bare C54 TiSi2(001) surface, MoOF4 adsorbed, 1.57 nm² surface unit cell; r²SCAN+rVV10 (remark: a lower, reacted state exists; the slab has a lower form); shortest distance from the molecule's F to the surface's Ti 2.09 Å; elongation of the molecule's most stretched Mo-F bond on adsorption 9 %; net Bader charge of the adsorbed molecule -0.95 e